compound	system	functional	remark	areal density of O(film)–Mo(electrode) contacts [per nm²]	shortest distance from a film oxygen atom to an electrode molybdenum atom [Å]	mean contact distance between the film's oxygen and the electrode's molybdenum atoms [Å]	areal density of F(film)–Mo(electrode) contacts [per nm²]	shortest distance from a film fluorine atom to an electrode molybdenum atom [Å]	mean contact distance between the film's fluorine and the electrode's molybdenum atoms [Å]
ferroelectric Pca2_1 Hf0.5Zr0.5O2(001) film sandwiched between Mo(110) electrodes under short-circuit conditions	8 cation planes thick, ordered alloy, bcc Mo strained to fit the film, abrupt single-domain model, polarization counted from cubic fluorite, with 1/2 F added for each outermost cation at its top interface, polarized away from the top interface, at the interface that the polarization points away from	r²SCAN+rVV10	not checked against measurements	18.9	2.09	2.18	3.8	2.19	2.31